With DFT (r2SCAN), we obtain for the iridium silicide IrSi2 [Fm-3m, #225] a lattice constant a of 5.680 Å.
Calculations on a selenium atom occupying an antimony lattice site in In4SbAs3 [P-43m, #215] (1 out of 4) with DFT (PBEsol) yield a lattice constant a of 6.181 Å, an avg. dopant–NN distance (4 neighbors) of 2.735 Å and a change in cell volume per atom of -0.149 %.
Calculations on As substituting for Te (site 7 of 7) in GeBi3SbTe7 [P3m1] (4.76% As) with r²SCAN+rVV10 yield a lattice constant a of 4.323 Å, a cell length c of 23.88 Å, an avg. dopant–NN distance (3 neighbors) of 2.822 Å and a change in cell volume per atom of -2.807 %.
With DFT (PBE), we obtain for PdNiGeSi [Pmn2_1, #31] a lattice constant a of 3.361 Å, a unit cell dimension b of 5.713 Å, a cell length c of 6.028 Å, a crystal density of 7.629 g cm⁻³, an avg. NN distance r_NN of 2.407 Å and a separation of the closest pair of atoms of 2.359 Å.
Calculations on Zn substituting for Al in TaOs2Al [Fm-3m] (1 in 8) with DFT (PBEsol) yield a lattice constant a of 6.172 Å, an avg. dopant–NN distance (8 neighbors) of 2.693 Å and a change in cell volume per atom of 0.017 %.
With DFT (PBE), we obtain for a zirconium atom occupying a strontium lattice site in Sr-Al compound SrAl4 [I4/mmm, #139] (1 out of 5) a lattice constant a of 4.364 Å, a cell length c of 11.30 Å, an avg. dopant–NN distance (16 neighbors) of 3.422 Å and a change in cell volume per atom of -4.059 %.
With DFT (PBE), we obtain for an oxygen atom occupying a nitrogen lattice site in tungsten molybdenum nitride WMoN2 [P-6m2, #187] (+1% equibiaxial strain parallel to (0001), O doping level 12.5%) a lattice constant a of 2.901 Å, a cell length c of 5.880 Å, an avg. dopant–NN distance (6 neighbors) of 2.350 Å and a change in cell volume per atom of 2.585 %.
With DFT (PBE), we obtain for a chlorine atom occupying a fluorine lattice site in calcium difluoride (CaF2) [Fm-3m, #225] (1 out of 16) a lattice constant a of 5.617 Å, an avg. dopant–NN distance (4 neighbors) of 2.585 Å and a change in cell volume per atom of 5.990 %.